Simulation summary

54R-ZnS (R3m)
functional: r²SCAN
effective mass of conduction electrons within the a–b plane: 0.21 m_0
m_e*[001]: 0.23 m_0
experiment: ZnS (wurtzite, P63mc): electron mass = 0.28 m_e (in the basal plane), electron mass = 0.28 m_e (along c)

PbMn(SeO4)2 (R32)
functional: r2SCAN+U
effective mass of conduction electrons within the a–b plane: 0.57 m_0
m_e*[001]: 0.98 m_0

Bi2ZnTiO6 (I4mm)
functional: r²SCAN
effective mass of conduction electrons within the a–b plane: 0.34 m_0
m_e*[001]: 0.42 m_0

MnSiF6 (R-3)
functional: r2SCAN+U
effective mass of conduction electrons within the a–b plane: 0.59 m_0
m_e*[001]: 0.61 m_0

TlIF₆ (#166)
functional: r²SCAN
effective mass of conduction electrons within the a–b plane: 1.2 m_0
m_e*[001]: 1.3 m_0

RbLiPdF₆ (#149)
functional: r²SCAN
effective mass of conduction electrons within the a–b plane: 16 m_0
m_e*[001]: 37 m_0

BaSb₂Te₄ (#63)
functional: r2SCAN+rVV10
electron effective mass m_e* along the a direction: 0.12 m_0
b-axis electron effective mass: 0.19 m_0
m_e*[001]: 0.43 m_0

In₂(BF₄)F (#8)
functional: r2SCAN+rVV10
electron effective mass m_e* along the a direction: 0.051 m_0
b-axis electron effective mass: 1.3 m_0
out-of-plane (⊥ ab) electron effective mass m*: 47 m_0

ThVO₄Cl (#12)
functional: r²SCAN
electron mass in a direction 6° away from the perpendicular to the b–c plane: 2.6 m_0
b-axis electron effective mass: 3.6 m_0
effective mass m_n* for electrons 6° away from the c axis: 4.0 m_0

Na₂PaTaN₄ (#10)
functional: r²SCAN
b-axis electron effective mass: 0.36 m_0
electron effective mass in a direction tilted 8 degrees from the a axis: 1.1 m_0
m_e* at 8° from the ab-plane normal: 5.0 m_0

CuCo₂FeCr₈S₁₆ (#160)
functional: r²SCAN
effective mass of conduction electrons within the a–b plane: 3.8 m_0
m_e*[001]: 2.0 m_0

C₁₁H₈AgN₃O₃S (#2)
functional: r2SCAN+rVV10
electron effective mass at 10° from [011̄]: 8.4 m_0
electron mass in a direction 10° away from the perpendicular to the b–c plane: 16 m_0
electron effective mass at 21° from the b axis: 37 m_0

Tl₂TiW₃O₁₂ (#5)
functional: r²SCAN
b-axis electron effective mass: 2.4 m_0
m_e* at 20° from the ab-plane normal: 3.0 m_0
electron effective mass in a direction tilted 20 degrees from the a axis: 15 m_0

Cs3RbMo2O8 (P-3m1)
functional: r²SCAN
effective mass of conduction electrons within the a–b plane: 3.8 m_0
m_e*[001]: 2.6 m_0

LiMgSeI (R3m)
functional: r2SCAN+rVV10
effective mass of conduction electrons within the a–b plane: 0.25 m_0
m_e*[001]: 0.29 m_0

C8H7N5O2 (P-1)
functional: r2SCAN+rVV10
electron mass in a direction 21° away from the perpendicular to the b–c plane: 6.1 m_0
effective mass m_n* for electrons 14° away from the c axis: 7.0 m_0
electron effective mass at 23° from the b axis: 15 m_0

CeP₂S₆ (#84)
functional: r2SCAN+rVV10
m_e*[001]: 21 m_0

YBiO₃ (#161)
functional: r²SCAN
effective mass of conduction electrons within the a–b plane: 0.91 m_0
m_e*[001]: 0.73 m_0

Ba2Ag2ThSe5 (C2/m)
functional: r2SCAN+rVV10
electron effective mass at 5° from [101̄]: 0.41 m_0
b-axis electron effective mass: 0.44 m_0
electron effective mass at 16° from [101]: 1.5 m_0

Ba₃Sb₂ (tribarium diantimonide) (#122)
functional: r2SCAN+rVV10
effective mass of conduction electrons within the a–b plane: 1.0 m_0
m_e*[001]: 0.30 m_0

Na₂Ga₂GeSe₆ (#43)
functional: r2SCAN+rVV10
m_e*[001]: 0.32 m_0
electron effective mass m_e* along the a direction: 0.37 m_0
b-axis electron effective mass: 0.40 m_0

GeV₂O₄F₂ (#62)
functional: r2SCAN+U
m_e*[001]: 8.9 m_0
electron effective mass m_e* along the a direction: 23 m_0
b-axis electron effective mass: 25 m_0

RbVO₂(SeO₄)·3H₂O (#4)
functional: r²SCAN
electron effective mass m_e* along the a direction: 1.4 m_0
b-axis electron effective mass: 27 m_0
out-of-plane (⊥ ab) electron effective mass m*: 44 m_0

Li2CaPuS4 (I-4m2)
functional: r²SCAN
effective mass of conduction electrons within the a–b plane: 21 m_0
m_e*[001]: 13 m_0